At the RPBE//rev-vdW-DF2 level, the decomposition of CH3CH2I* to C2H5* + I* over Ru(0001) in the presence of coadsorbed cyclopentadienyl (Cp) at 1.9 nm⁻² (simulation cell of 1.59 nm² in the surface plane) (remark: any barrier to entering the layer is left out; further bonds break past the saddle) shows an energy of the transition state relative to the gas-phase reactant of 0.05 eV.
According to harmonic transition-state theory on rev-vdW-DF2, the decomposition of adsorbed Rh(CH2CHCH2)3 to adsorbed Rh(CH2CHCH2)2 and CH2CHCH2 over the rhodium (111) surface with 3.2 preadsorbed CH2CHCH2 per square nanometer (simulation cell of 1.57 nm² in the surface plane) (remark: this method missed its lab check on clean surfaces' barriers; only an estimate, as no saddle converged; may be too fast, as any rise to the separated fragments isn't counted) has a log10 of the forward rate constant in s⁻¹ (200 °C) of 3.3, a log10 of the forward rate constant in s⁻¹ (300 °C) of 4.8, a log10 of the forward rate constant in s⁻¹ (400 °C) of 6.0 and a log10 of the reaction probability per collision from the gas (300 °C, if the layer doesn't block it) of -9.1.
At the optB86b-vdW on r2SCAN geometries level, vacancy-mediated Re diffusion in zirconium carbide ZrC in Fm-3m, no. 225 (substitutional on the Zr site, paired with V_Zr) (remark: not checked against measurements) shows a solute-vacancy binding energy (positive if they attract) of 1.26 eV.
According to binary-encounter-Bethe (BEB) theory on G0W0 levels//ωB97X-D3(BJ), gaseous Ru(acac)(CO) (name: (acetylacetonato)(carbonyl)ruthenium) (remark: not checked against measurements) has a peak total electron-impact ionization cross section of 26.2 Å² and an electron energy at the peak of the ionization cross section of 79 eV.
According to r2SCAN+rVV10, O2 on F-passivated α-Al2O3(1-102) with 8.2 terminal and 8.2 bridging F per nm² (adsorbed without dissociation, 0.82/nm²) (remark: not checked against measurements; the surface is metastable, as it has a lower form) has an adsorption energy (negative if bound) of -0.14 eV.
At the r²SCAN level, the Co-Al compound CoAl in Pm-3m, no. 221 (stretched along [111] with all other stress components relaxed to a constant 8 GPa hydrostatic pressure, stress and strain in excess of their hydrostatic values) (remark: run without spin, though a magnetic state lies lower at the highest stress) shows a strain enthalpy (at 30% tensile strain) of 562.1 meV/atom and a strain enthalpy (at 32.5% tensile strain) of 619.2 meV/atom.
According to harmonic transition-state theory on rev-vdW-DF2, the reaction Co(acac)2* → Co(CH3C(O)CHC(CH2)O)(acac)* + H* on Co/Si-terminated CoSi(100) precovered with 1.9 acac per nm² (1.56 nm² cell, acac: acetylacetonate) (remark: this method missed its lab check on clean surfaces' barriers; any barrier to entering the layer is left out; may be too fast, as any rise to the separated fragments isn't counted) has a log10 of the reaction probability per collision from the gas (300 °C, if the layer doesn't block it) of -8.4.
At the LAK on r2SCAN geometries level, an O atom (bonded to 1 In and 2 Ga; 2.91 Å from the defect) (the lower in coupling of 2 such) at an O vacancy (charge 0; the missing O was bonded to 1 In and 2 Ga; nearest metals Ga at 1.5 Å, In at 1.5 Å, Ga at 2.5 Å, Ga at 3.3 Å and In at 3.4 Å) in a-In-Ga-O (cation ratio In:Ga = 1:2) (remark: such values missed their lab check; a learned potential made the glass) shows a quadrupole coupling C_Q of ¹⁷O of -4.13 MHz.
At the HSE06 on r2SCAN+rVV10 geometries level, the antipolar Pbca phase of Hf0.5Zr0.5O2 with Al substituted on 6.25% of the cation sites and 1.56% of the O sites vacant for charge compensation (Hf15Zr15Al2O63 SQS supercell, one configuration, matched to the polar phase's (001) plane at +1% biaxial strain, own lowest-energy orientation) (remark: not checked against measurements) shows a highest filled level relative to the polar Pca21 film's (aligned at the anions) of 0.02 eV and a lowest empty level relative to the polar Pca21 film's (aligned at the anions) of 0.21 eV.
According to GGA-PBEsol, the band of the C-H stretch of CH3 bonded to N (the highest in wavenumber of 3 such; one mode per cell) at the reacting site after the step SiMe3(NMe2) → SiMe3* + NMe2* on bare La2O3(0001) in its hexagonal phase (lateral cell size 1.2 nm²) (remark: not checked against measurements; the product may have lower forms) has an infrared intensity (per cell, field normal to the surface) of 19 km/mol.
According to ωB97M-V/SMD//B3LYP-D4, the transition state in the aqueous oxidation of the Si-H bond of SiH2(GeH3)-H (a cluster model of SiGe) by H2SO5 (3 further explicit waters, etchant at 1 mol/L, its parts already together, one-step oxidation; at this point: Si-O forms, H-O forms, Si-H breaks, O-O breaks and 2 H transfers) (remark: probably too high, as this functional overestimates saddles with a long O-O bond) has a Si-H Wiberg bond order (bond to the leaving group) of 0.62, an intrinsic atomic orbital charge on the central Si of 0.48 e, an intrinsic atomic orbital charge on the leaving H of -0.01 e and a Si-O Wiberg bond order (forming bond) of 0.11.
At the HSE level, a defect pair of a Sc-for-Si substitution and a Mg-for-Si substitution in 4H-SiC in P6_3mc, no. 186 (4H polytype, charge 0, spin 3/2, on the hexagonal site of Si and the quasi-cubic site of Si, about Cs symmetry, nucleus: Sc with 4 C at 2.10 to 2.15 Å, part of the defect, 2.1 Å from the atom with the most spin) (remark: transition-metal guests' couplings missed their lab check; the ground state is unsure) shows an isotropic ⁴⁵Sc hyperfine coupling a of 11.5 MHz and an axial ⁴⁵Sc hyperfine coupling b (A∥ = a + 2b) of 7.66 MHz.
At the GGA-PBEsol level, antisite disorder in RuAl in Pm-3m (long-range order parameter 0.51, where 1 is ordered and 0 random, begun with parallel moments) (remark: relaxed without spin) shows a root-mean-square displacement of the atoms from their lattice sites of 0.21 Å and a largest principal strain against the perfect crystal at equal volume (in any cell, uncertain by up to 2 points) of 1.4 %.
At the r2SCAN on r2SCAN+rVV10 geometries level, 2H-MoS2 (P63/mmc) with Br on 1% of the S sites (3.7×10²⁰ cm⁻³) (bulk layered crystal, periodic array of neutral dopants, at the undoped r2SCAN+rVV10 lattice, site symmetry m, no spin-orbit coupling) (remark: not checked against measurements) shows a calculated band gap of the undoped host of 1.030 eV.
At the GGA-PBEsol level, W at the Ir/TiN coincidence phase boundary with (111) planes facing each other and N-terminated TiN (areal solute density 1/1.02 nm⁻², commensurate 16:13 surface cells, θ = 13.9°, ε(TiN) = 0.8%, 0.8%) (remark: the same calculation in r2SCAN missed its lab check; an idealized interface, with no sites tried inside the TiN) shows a Rice-Wang change in the work of separation per solute atom (negative if embrittling) (solute on the TiN fracture surface) of 1.50 eV.
According to r2SCAN ΔSCF on r2SCAN+rVV10 geometries, a surface As atom (bonded to 3 Ga, and to Ga of the adsorbate; 0.2 Å below the adsorbate-free surface's top heavy atom) beside intact adsorbed GaEt3 on GaAs(110) (clean surface) (adsorbed at an areal density of 0.74/nm²) (remark: its lab check passed, but had no case like this; at best metastable, as a reacted form is lower) has a core-level As 3d5/2 binding-energy shift (relative to the substrate's own line) of 0.02 eV, an initial-state part of the As 3d5/2 shift (relative to the substrate's own line) of -0.12 eV and a final-state (screening) part of the As 3d5/2 shift (relative to the substrate's own line) of 0.14 eV.
According to r2SCAN ΔSCF on r2SCAN+rVV10 geometries, a Cl atom (in Cl4HMo; bonded to Mo; 5.1 Å above the adsorbate-free surface's top heavy atom) of reacted MoOCl4 (split into Cl4Mo (on H) and O (on Si)) on Si(100)-(2×1):H with H–Si–Si–H dimers (adsorbed at an areal density of 0.85/nm²) (remark: not checked against measurements; other products may be lower; less sure, as electrons probably drifted into a level that the hole pulls down) has a core-level Cl 2p3/2 binding-energy shift (relative to Cl bonded to Mo in gaseous MoOCl4) of -2.52 eV and a final-state (screening) part of the Cl 2p3/2 shift (relative to Cl bonded to Mo in gaseous MoOCl4) of -1.32 eV.
According to rev-vdW-DF2, the dissociation of adsorbed MoO2Cl2 into adsorbed MoOCl2 and O on Al-precovered Mo(110) (14.3 Al atoms per nm²) (simulation cell of 1.12 nm² in the surface plane) (remark: this method missed its lab check on clean surfaces' barriers) has an energy of the transition state relative to the gas-phase reactant of -3.03 eV and an energy of the transition state less that on the clean surface, both relative to the gas of 1.67 eV.
According to r²SCAN, the As-F complex (substitutional As and off-center substitutional F on two Si sites) in nickel silicide NiSi in Pnma, no. 62 (MnP-type, 96-site supercell, pair separation 3.00 Å, lattice-site separation 2.65 Å, no common host neighbors, F coordinated by 3 Ni) has a shortest F-Ni distance of 2.01 Å and a displacement of F off the lattice site of 0.62 Å.
At the PBEsol on rescaled r2SCAN geometries level, interstitial Cl in MoN in Pnma (Cl takes a site of N and pushes that atom out, under 1 bar each of HCl and H2, if no compound forms) (remark: not checked against measurements; the defect's cell may have distorted, which slightly raises its energy; the small cell strains the interstitial, raising its energy) shows a log10 of the solubility in Cl atoms per host atom (100 °C) of -97.3, a log10 of the solubility in Cl atoms per host atom (400 °C) of -56.4 and a log10 of the solubility in Cl atoms per host atom (800 °C) of -37.3.
At the HSE level, a defect pair of substitutional N and substitutional Al in diamond (C) (charge -1, spin 1/2, about Cs symmetry, nucleus: C with 4 C at 1.53 to 1.55 Å, 2.36 Å from the atom with the most spin) shows an isotropic ¹³C hyperfine coupling a of 20.3 MHz, an axial ¹³C hyperfine coupling b (A∥ = a + 2b) of 1.56 MHz, a net spin on the atom (in its Voronoi cell) of 0.016 electrons, a net s spin on the atom (in its PAW sphere) of 0.003 electrons and a net p spin on the atom (in its PAW sphere) of 0.006 electrons.
According to r2SCAN+rVV10 with PBEsol's Born charges and ε∞, the anatase polymorph of TiO2 with 3 Sb and 1 Li incorporated substitutionally at Ti sites for every 16 formula units (lowest in energy of the arrangements tried, relaxed to σij = 0, C2 space group, ideal anatase frame with a ≤ b, one domain, fixed-strain response at 0 K) (remark: this method missed its lab check) has a permittivity between fields of ±1 MV/cm (along b) of 35.9, a polarization induced by 1 MV/cm (along b, in the stiffer sense) of 3.08 μC/cm², an energy density stored at 1 MV/cm (along b, in the stiffer sense) of 1.53 J/cm³, a polarization induced by 1 MV/cm (along b, in the softer sense) of 3.10 μC/cm² and an energy density stored at 1 MV/cm (along b, in the softer sense) of 1.55 J/cm³.
At the transition-state theory with Eckart tunneling on PBE0-D3(BJ)//ωB97X-D3(BJ) level, the gas-phase ligand exchange CoCl2 + SiH(CH3)3 → CoHCl + SiCl(CH3)3 (remark: not checked against measurements) shows a log10 of the rate constant in cm³ molecule⁻¹ s⁻¹ (100 °C, high-pressure limit) of -19.2, a log10 of the rate constant in cm³ molecule⁻¹ s⁻¹ (200 °C, high-pressure limit) of -18.0, a log10 of the rate constant in cm³ molecule⁻¹ s⁻¹ (300 °C, high-pressure limit) of -17.2 and a log10 of the rate constant in cm³ molecule⁻¹ s⁻¹ (400 °C, high-pressure limit) of -16.7.
At the r²SCAN level, an In atom (neighbours O at 2.16, 2.16, 2.18, 2.19, 2.27 and 2.42 Å; nearest metal In at 3.22 Å; 6.21 Å from the defect) at an O vacancy holding one H (charge 0; as H on metal; the missing O was bonded to 2 In and 1 Ga; nearest metals Ga at 2.1 Å, In at 2.4 Å, In at 2.8 Å, In at 3.2 Å and In at 3.5 Å) in amorphous In-Ga-Zn-O (In:Ga:Zn = 10:1:1) (remark: not checked against measurements; a learned potential made the glass; it may ionize in a larger cell; this method's Ga and In couplings were 30 to 70% too small in two measured radicals; the isotropic part lacks core polarization; this form is never the stable one in HSE06) shows an isotropic ¹¹⁵In hyperfine coupling of 114 MHz, a principal ¹¹⁵In hyperfine value (smallest in size) of 112 MHz, a principal ¹¹⁵In hyperfine value (middle in size) of 112 MHz and a principal ¹¹⁵In hyperfine value (largest in size) of 119 MHz.